With transition-state theory with Eckart tunneling on ωB97M-V//ωB97X-D3(BJ), we obtain for the gas-phase abstraction Al(CH3)3 + O → Al(CH2)(CH3)2 + OH (remark: in ωB97M-V at 300 °C it's limited by collisions, so only an upper bound; overstated, as the saddle lies below the reactants; the pair may be trapped as a complex) a log10 per-collision reaction probability (HPL, 100 °C) of 0.0, a log10 per-collision reaction probability (HPL, 200 °C) of 0.0, a log10 per-collision reaction probability (HPL, 300 °C) of 0.0 and a log10 per-collision reaction probability (HPL, 400 °C) of 0.0.
Calculations on the gas-phase protolysis WCl5 + PH3 → W(PH2)Cl4 + HCl with ωB97X-D3(BJ) yield a R_W–Cl (reacting bond in reactant 1) of 2.30 Å, a Mayer bond index for the W-Cl bond that reacts in the first reactant of 1.10, a Hirshfeld partial charge on the W atom of the first reactant of 0.51 e, a reacting H-P bond distance in reactant 2 of 1.42 Å and a Mayer bond index for the H-P bond that reacts in the second reactant of 0.98.